Calculated properties

DFT-r2SCAN gives the rhombohedral W₆Ta (101̄0) surface [R3̄, no. 148] (3.4 Å film) a surface energy of 3.6 J/m².

DFT-r2SCAN predicts that the (100) surface of YMn2GeSi [I4mm] (5.8 Å film) (remark: doubtful: it includes the strain energy of another functional's geometry) has a surface energy of 1.8 J/m².

WC predicts that the monoclinic V₅TaC₄ (100) surface [C2/m, no. 12] (18.4 Å film) has a density of states within about 0.2 eV of the Fermi level of 0.760 states/eV per atom.

r2SCAN+SOC gives B1 scandium arsenide a density of states within about 0.2 eV of the Fermi level of 0.109 states/eV per atom.

rev-vdW-DF2 predicts that a V_B⁰ center (site 1 of 2) in monoclinic Cd₅B₃O₉Cl [Cm, no. 8] (36-atom cell, from the pure elements) (remark: doubtful: it includes the strain energy of another functional's geometry) has a formation energy of 9.6 eV.

DFT-r2SCAN predicts that the Heusler InAu₂Dy (110) surface (4.9 Å film) has a magnetic moment of 1.2 μB per atom.

DFT-PBEsol gives an Al_Sc⁰ center (site 1 of 3) in tetragonal AlScN₂ [P4mm, no. 99] (48-atom cell, from the pure elements) a formation energy of 1.2 eV.

HISS gives monoclinic CoMnO₄ [C2/m, no. 12] (remark: doubtful: the k-points may have missed a band edge, or a crossing of bands) a calculated band gap of 3.2 eV.

PET-MAD-S 1.6 (machine-learned potential) gives monoclinic Ga₄InAgTe₈ [C2, no. 5] a bulk modulus of 29 GPa.

DFT-PBEsol predicts that a V_Ge⁰ center (next to 4 Si) in hexagonal SnSi₂Ge₃ [P6₃mc, no. 186] (36-atom cell, from the pure elements) has a formation energy of 2.4 eV.

DFT-r2SCAN predicts that a Pd_Cd⁰ center in orthorhombic CdPdCa [Pnma, no. 62] (24-atom cell) has a density of states within about 0.4 eV of the Fermi level of 0.383 states/eV per atom.

DFT-PBEsol predicts that a Ta_V⁰ center (site 3 of 4) in trigonal V₈Ta₃Hf [P3m1, no. 156] (36-atom cell, from the pure elements) has a formation energy of 0.4 eV.

DFT-r2SCAN gives the monoclinic In₂AgTe₃I (010) surface [Cm, no. 8] (4.4 Å film) a surface energy of 0.3 J/m².

DFT-PBEsol predicts that the tetragonal IrBaGe (100) surface [P4/nmm, no. 129] (6.3 Å film) has a surface energy of 0.8 J/m².

r2SCAN+D4 predicts that La2Cu2Ga [P4/mbm] has a calculated band gap of 0.0 eV.

DFT-r2SCAN predicts that a Zn_Ga⁰ center (10-fold site) in triclinic Ga₃Zn₇ [P1̄, no. 2] (30-atom cell, Ga-rich) has a formation energy of -0.2 eV.